Within RPBE, alpha′-Ag<sub>3</sub>In [Pm-3m] (remark: not checked against measurements) is found to have a specific Sharvin conductance, (001) plane of 0.756 ×10¹⁵ S/m², a specific Sharvin conductance, (110) plane of 0.810 ×10¹⁵ S/m², a specific Sharvin conductance, (111) plane of 0.804 ×10¹⁵ S/m² and an average Sharvin conductance per unit area over all plane orientations of 0.790 ×10¹⁵ S/m².
Within LDA, In-substituted wurtzite AlN (8.33% cation-site substitution) ((0001) film, ε<sub>xx</sub> = ε<sub>yy</sub> = -1%, single SQS cell (Al<sub>44</sub>In<sub>4</sub>N<sub>48</sub>)) (remark: the same calculation in r2SCAN+rVV10 missed its lab check) is found to have an ion-clamped dielectric constant perpendicular to c of 4.63 and an ion-clamped dielectric constant parallel to c of 4.87.